First-principles data

Task: estimate the DFT-r2SCAN result for ordered K0.25Li0.75F (space group Pm-3m) (remark: doubtful: the cell and its end members may not have kept one structure).
Answer: energy of mixing from LiF and KF in the Fm-3m structure 337.7 meV/atom